First-principles data

Formula; System; Functional; Remark; Soft-mode frequency (E ∥ a) [cm-1]; Soft-mode wavenumber along b [cm-1]; Soft-mode frequency (E ∥ c) [cm-1]; Soft-mode fraction of the ionic dielectric tensor component ε_ion,aa; Proportion of the ionic dielectric response along b arising from the soft phonon; Soft-mode share of the c-axis lattice permittivity
rutile polymorph of TiO₂; (101) film strained 25% of the way to the lattice of RhO2, space group P21/c, the ideal rutile cell's axes; r2SCAN+rVV10; "this method missed its lab check; r2SCAN+rVV10 missed a lab check of how strain shifts anatase's soft mode; undoped rutile TiO2 comes out much too soft"; 111; 121; 111; 0.48; 0.98; 0.58
(110)-oriented rock-salt MgO/BeO superlattice; alternating 2 and 1 cation layers, zero stress, space group P21/m, pseudocubic axes with a ≤ b; DFT-PBEsol; the same calculation in r2SCAN+rVV10 missed its lab check; 390; 390; 295; 0.32; 0.32; 0.22
rutile TiO₂ with 1 Ti replaced by Bi and 1 interstitial hydrogen in a supercell of 8 formula units; most stable of the configurations tested, unstressed P1 structure, axes as in ideal rutile with a ≤ b; r2SCAN+rVV10; "this method missed its lab check; the cell is polar, so this may be a frozen ferroelectric's response; undoped rutile TiO2 comes out much too soft"; 193; 193; 108; 0.13; 0.16; 0.20
anatase TiO2 with 2 Al for Ti and 1 O vacancy in 8 formula units; lowest arrangement found, (001) film at -2% biaxial strain, space group P-1, the ideal anatase cell's axes a ≤ b; DFT-PBEsol; "the same calculation in r2SCAN+rVV10 missed its lab check; the anatase cell is partly reconstructed; functionals give different forms of the anatase cell; its symmetry isn't settled; r2SCAN+rVV10 missed a lab check of how strain shifts anatase's soft mode"; 13; 86; 86; 0.11; 0.12; 0.10
rutile TiO₂ with 1 Ti replaced by In and 1 interstitial lithium in a supercell of 8 formula units; most stable of the configurations tested, unstressed P1 structure, axes as in ideal rutile with a ≤ b; DFT (LDA); "the same calculation in r2SCAN+rVV10 missed its lab check; functionals disagree on how polar it is; the cell is polar, so this may be a frozen ferroelectric's response; undoped rutile TiO2 comes out much too soft"; 57; 47; 47; 0.37; 0.63; 0.22
anatase TiO2 with 2 Y for Ti and 1 W for Ti in 8 formula units; lowest arrangement found, stress-free, space group P1, the ideal anatase cell's axes a ≤ b; DFT-PBEsol; "the same calculation in r2SCAN+rVV10 missed its lab check; the anatase cell is partly reconstructed; the cell is polar, so this may be a frozen ferroelectric's response"; 436; 132; 128; 0.14; 0.17; 0.10
rock-salt polymorph of MgO; film orientation: (111), biaxial strain: +2%, SG: R3̄m, axes: pseudocubic, a ≤ b ≤ c; r2SCAN+rVV10; "this method missed its lab check; r2SCAN+rVV10 missed a lab check of how strain shifts anatase's soft mode"; 379; 379; 379; 0.33; 0.33; 0.33
superlattice of alternating (001) layers of anatase TiO₂ and SiO₂; 3 and 1 cation planes in turn, stress-free, space group C2, the ideal anatase cell's axes a ≤ b; DFT-PBEsol; the same calculation in r2SCAN+rVV10 missed its lab check; 371; 371; 429; 0.12; 0.12; 0.68